LDA run on Ru4Ni [Immm] finished: electronic DOS in a window of about ±0.2 eV centered on the Fermi energy = 0.991 states/eV per atom